DFT results

tetragonal Rh₂CoMn in P4/mmm / DFT (r2SCAN) / nearest-neighbour bond length d(Co–Rh): 2.60 Å / nearest-neighbour bond length d(Mn–Rh): 2.60 Å
V2Pt9Zn in P4/mmm / DFT (r2SCAN) / nearest-neighbour bond length d(V–Pt): 2.68 Å / Pt–Pt nearest-neighbor distance: 2.74 Å / nearest-neighbour bond length d(Pt–Zn): 2.75 Å